r2SCAN on HSE06 geometries run on corundum (aluminium oxide), Ni_i center, charge -1, spin 1/2, about C1 symmetry, nucleus: Al with 6 O at 1.91 to 2.01 Å and 1 Ni at 2.22 Å, 2.22 Å from the atom with the most spin (remark: this charge is never the stable one) finished: ²⁷Al nuclear quadrupole coupling constant (NQCC) = -7.15 MHz, Voronoi spin population of the atom = 0.056 electrons
DD-PBE0 on HSE06 geometries run on monoclinic zirconium oxide in #14, (Ta_Zr–Al_Zr) defect complex, charge +1, spin 1/2, about C1 symmetry, nucleus: Al with 6 O at 1.85 to 2.07 Å, part of the defect, 2.07 Å from the atom with the most spin (remark: a lower, rearranged state exists; the sign means little, as η is near 1) finished: ²⁷Al nuclear quadrupole coupling constant (NQCC) = -5.91 MHz
PBEsol on HSE06 geometries run on aluminium nitride, (H_i–Zn_Al) defect complex, charge +1, spin 1/2, about Cs symmetry, nucleus: Al with 4 N at 1.88 to 1.90 Å, 4.94 Å from the atom with the most spin, mean of 2 alike finished: ²⁷Al nuclear quadrupole coupling constant (NQCC) = -1.78 MHz, Voronoi spin population of the atom = 0.006 electrons
DD-PBE0 on HSE06 geometries run on HfO2 in Pca21, Al on Hf's site next to Ta on Hf's site, charge -1, spin 1/2, about C1 symmetry, nucleus: Al with 6 O at 1.89 to 2.10 Å, part of the defect, 3.73 Å from the atom with the most spin (remark: the electron may be partly the host's own; the sign means little, as η is near 1) finished: ²⁷Al nuclear quadrupole coupling constant (NQCC) = 2.24 MHz